{"formula": "Hf4NiP", "sg": "P4/mcc", "xc": "r²SCAN", "net spin moment [μB/atom]": 0.00}
{"formula": "AgCdAlTe3", "sg": "C222_1", "xc": "r2SCAN+rVV10", "net spin moment [μB/atom]": 0.00}
{"formula": "B2 PdCu", "xc": "r²SCAN", "net spin moment [μB/atom]": 0.00}
{"formula": "LiLa5Si4ON10", "sg": "P1", "xc": "r²SCAN", "net spin moment [μB/atom]": 0.00}
{"formula": "La2W3O12", "sg": "C2/c", "xc": "r²SCAN", "net spin moment [μB/atom]": 0.00}
{"formula": "Mg2Ge2AsP3", "sg": "C2", "xc": "r²SCAN", "net spin moment [μB/atom]": 0.00}
{"formula": "SrLa4ON4", "sg": "I4/m", "xc": "HSE06", "net spin moment [μB/atom]": 0.00}
{"formula": "Ca3GaN3", "sg": "P2_1/c", "xc": "r²SCAN", "net spin moment [μB/atom]": 0.00}